Calculated properties

With r2SCAN, we obtain for a Ba$_2$RhO$_4$(101) slab [I4/mmm, No. 139] (terminated by a half-occupied layer of O over Ba) a Δz of surface O (positive away from the slab center) of 0.01 Å.
Calculations on a substitutional C impurity at the P site adjacent to a substitutional Cd impurity at the In site in zinc blende InP [F-43m, No. 216] with r2SCAN (remark: C_P–Cd_In can rearrange into a lower defect) yield a pair binding energy ($\mathrm{C_{P}}^{-}$ + $\mathrm{Cd_{In}}^{-}$ → ($\mathrm{C_{P}}$–$\mathrm{Cd_{In}}$)$^{2-}$, positive means attraction) of -0.48 eV.
Calculations on the (01-11) surface of trigonal RbK2TbV2O8 [P-3m1] (half a layer of Rb termination above KO) with r2SCAN yield a surface energy γ of 0.50 J/m^2.
With r2SCAN+rVV10, we obtain for the (011) surface of CsTmZnTe3 [Cmcm] (ending in Zn over Te) (remark: 4f levels left out) a mean tensile surface stress (τ$_{11}$ + τ$_{22}$)/2 of 0.2 N/m.
With r2SCAN with HSE06 band edges, we obtain for an Al interstitial in Ba$_3$AlF$_9$ [Pnma, No. 62] (remark: further charges may be stable) a transition level ε(2−/3−) measured from the VBM of 7.42 eV and a transition level ε(2−/3−) measured down from the CBM of 1.53 eV.
Calculations on a self-trapped electron in SrZrF6 [Cmme] with r2SCAN yield an energy gain upon self-trapping of 1.41 eV, an E$_c$ − E$_t$ of 2.98 eV, a distortion energy E$_{dist}$ of 1.57 eV and a hopping barrier of 0.42 eV.
Calculations on a BaRh$_2$Si$_9$(021) slab [C2/c, No. 15] (terminated by Ba (out of BaRh) over Si, Rh (out of BaRh) and Si, from the bulk band edges) with r2SCAN yield a valence band maximum below the vacuum level of 3.02 eV.
With r2SCAN+U, we obtain for a neutral vanadium vacancy in calcite-type VBO$_3$ (in the vanadium-rich limit) a net magnetic moment change Δμ of -5 Bohr magnetons.
With r2SCAN+rVV10 with HSE06 band edges, we obtain for a substitutional Nd impurity at the In site in CuIn$_3$P$_2$Te$_2$ [P-4m2, No. 115] (defect at 2f (0.5, 0.5, 0.26), synthesis conditions under which it forms most readily) a formation energy (charge 0, Fermi level at VBM) of 1.77 eV.
Calculations on a Ga-on-Sr antisite in SrGa$_2$O$_4$ [P2$_1$/c, No. 14] (Wyckoff position 4e at (0.22, 0.61, 0.23)) with r2SCAN with HSE06 band edges yield an unpaired electron number in the q = +1 state of 0.00, an unpaired electron number in the q = 0 state of 1 and an unpaired electron number in the q = -1 state of 0.00.
Calculations on Y on Al's site next to Zn on Al's site in α-Al2O3 [R-3c] with HSE06 yield a pair binding energy (Fermi energy at the valence band edge, positive means attraction) of 0.13 eV, a pair binding energy (Fermi energy at mid-gap, positive means attraction) of 0.08 eV, a pair binding energy (Fermi energy at the conduction band edge, positive means attraction) of 0.08 eV and a pair binding energy (neutral pair from neutral constituents, positive means attraction) of 0.32 eV.
Calculations on a substitutional Si impurity at the Ga site adjacent to an In vacancy in CuAu-I ordered In$_{0.5}$Ga$_{0.5}$As [P-4m2, No. 115] (compositionally ordered alloy) with HSE06 (remark: Si_Ga–v_In(-2) can rearrange into a lower defect; Si_Ga–v_In can rearrange into a lower defect; v_In can rearrange into a lower defect) yield a pair binding energy ($\mathrm{Si_{Ga}}^{+}$ + $\mathrm{V_{In}}^{2-}$ + e⁻ → ($\mathrm{Si_{Ga}}$–$\mathrm{V_{In}}$)$^{2-}$, positive means attraction) of 0.81 eV.